Calculated properties

Ga3Al5P5As3 (Cm), Si substituting for Al (site 2 of 5), 10% Si / DD-RSH-CAM (remark: doubtful) / net spin magnetization integrated over the cell: 0.000 μB / maximum spin magnetic moment on a single atom: 0.000 μB